ordered Hf0.875Zr0.125O2 (space group P1), O monovacancy (V(O)), site 1a at 0.19 0.55 0.4 by r2SCAN with HSE06 band edges (remark: further charges may be stable) → (+1/+2) CTL above the VBM 3.53 eV, (+1/+2) CTL below the CBM 2.38 eV, (0/+1) CTL above the VBM 4.05 eV, (0/+1) CTL below the CBM 1.86 eV
SiSe2 (space group P21/c), F on Se's site, site 4e at 0.01 0.05 0.75 by r2SCAN+rVV10 with HSE06 band edges → (0/+1) CTL above the VBM 1.22 eV, (0/+1) CTL below the CBM 2.03 eV, (−1/0) CTL above the VBM 2.05 eV, (−1/0) CTL below the CBM 1.20 eV
C (carbon) (space group Fd-3m), C–S complex (C(i)–S(C)) by HSE (remark: the host may rearrange around S_C–C_i(0); the host may rearrange around S_C–C_i(-1)) → (−1/0) CTL above the VBM 4.47 eV, (−1/0) CTL below the CBM 0.84 eV
ZnMg5O6 (space group C2/m), Zn-site Dy (Dy(Zn)) by r2SCAN with HSE06 band edges (remark: 4f levels left out) → (0/+1) CTL above the VBM 5.46 eV, (0/+1) CTL below the CBM 0.04 eV
Y5ScN6 (space group C2/m), N vacancy, site 8j at 0.24 0.34 0.75 by r2SCAN with HSE06 band edges (remark: further charges may be stable; Its formation energy is below zero at every Fermi level, so either the crystal takes up this defect in bulk, or a competing phase that would limit it isn't listed) → (+2/+3) CTL above the VBM 0.39 eV, (+2/+3) CTL below the CBM 0.68 eV
K3Ge(OH)S3·H2O (space group P-1), S monovacancy (V(S)), site 2i at 0.23 0.27 0.91 by DD-RSH-CAM (remark: further charges may be stable) → (0/+2) CTL above the VBM 2.88 eV, (0/+2) CTL below the CBM 2.97 eV
Ca3WO6 (space group R-3), interstitial O by r2SCAN with HSE06 band edges (remark: further charges may be stable) → (0/+1) CTL above the VBM 1.46 eV, (0/+1) CTL below the CBM 3.42 eV, (−2/0) CTL above the VBM 3.06 eV, (−2/0) CTL below the CBM 1.82 eV
tetragonal AISe, Se-site N (N(Se)) by r2SCAN+rVV10 with HSE06 band edges → (−1/0) CTL above the VBM 0.05 eV, (−1/0) CTL below the CBM 0.88 eV